Calculated properties

Gd2ZnO4 in No. 12 / r2SCAN shifted to the HSE06 gap / refractive index n (λ → ∞): 1.95 / ε_∞: 3.79 / index of refraction at 589 nm: 1.98 / static electronic birefringence: 0.031 / optical birefringence at 589 nm: 0.033 / V_d: 39